formula & symmetry & functional & result \\
\hline
BaPuO4 & Pbcm & r2SCAN+U & average QTAIM atomic volume of Ba 23.4 Å^3; average QTAIM atomic volume of Pu 14.1 Å^3; average QTAIM atomic volume of O 14.5 Å^3 \\
chiolite-type Na$_{5}$Cr$_{3}$F$_{14}$ & - & r2SCAN+U & mean atoms-in-molecules (AIM) charge on Na 0.91 e; mean atoms-in-molecules (AIM) charge on Cr 2.06 e; mean atoms-in-molecules (AIM) charge on F -0.77 e \\
BaAg$_{2}$SiTeSe$_{3}$ & P1, No. 1 & r2SCAN+rVV10 & electron effective mass for density of states calculations 0.47 mₑ; N$_{c}$ at 300 K 8.1e+18 per cm³; energy separation to the next conduction band 1.39 eV; hole effective mass m$_{h}$* 0.36 mₑ; hole DOS effective mass 0.37 mₑ; valence band effective density of states N$_{v}$ at 300 K 5.6e+18 per cm³ \\
BeGeAsP & I2$_{1}$2$_{1}$2$_{1}$, No. 24 & r2SCAN & stiffness matrix element C$_{44}$ 77.0 GPa; stiffness matrix element C$_{55}$ 77.2 GPa; stiffness matrix element C$_{66}$ 78.5 GPa \\
Sc$_{4}$Pd$_{2}$CuAl & R$\bar{3}$m, No. 166 & r2SCAN & volume-specific absorption cross-section σ$_{abs}$/V of a small sphere in H₂O (400–700 nm) 24 μm²/μm³; volume-specific absorption cross-section σ$_{abs}$/V of a small sphere in H₂O (700–1350 nm) 9.4 μm²/μm³ \\
HfNi$_{4}$Al & F$\bar{4}$3m, No. 216 & r2SCAN & mean atoms-in-molecules (AIM) charge on Hf 1.58 e; mean atoms-in-molecules (AIM) charge on Ni -0.67 e; mean atoms-in-molecules (AIM) charge on Al 1.10 e \\
ZrPS & Immm, No. 71 & r2SCAN & bulk elastic modulus 120 GPa \\
Cs$_{4}$PbO$_{4}$ & P2$_{1}$/c, No. 14 & r2SCAN+rVV10 & average QTAIM atomic volume of Cs 35.0 Å^3; average QTAIM atomic volume of Pb 19.7 Å^3; average QTAIM atomic volume of O 18.4 Å^3 \\
Y$_{2}$MnCo$_{3}$ & P6$_{3}$/mmc, No. 194 & r2SCAN & yttrium 4d density of states at the Fermi energy per eV per yttrium atom 0.47; manganese 3d density of states at the Fermi energy per eV per manganese atom 0.64; cobalt 3d density of states at the Fermi energy per eV per cobalt atom 0.68 \\
IrAg$_2$KCl$_6$ & R$\bar{3}$, #148 & r2SCAN+rVV10 & average QTAIM atomic volume of K 21.5 Å^3; average QTAIM atomic volume of Ag 20.2 Å^3; average QTAIM atomic volume of Ir 14.7 Å^3; average QTAIM atomic volume of Cl 28.2 Å^3 \\
KScS$_{4}$ & P4/nbm, No. 125 & r2SCAN & ab-plane effective electron mass 0.59 mₑ; effective mass of electrons along the crystallographic c axis 11 mₑ \\
Rb$_{2}$PbSnBr$_{6}$ & P2$_{1}$/c, No. 14 & r2SCAN+rVV10 & mean atoms-in-molecules (AIM) charge on Rb 0.86 e; mean atoms-in-molecules (AIM) charge on Pb 1.18 e; mean atoms-in-molecules (AIM) charge on Sn 1.21 e; mean atoms-in-molecules (AIM) charge on Br -0.68 e \\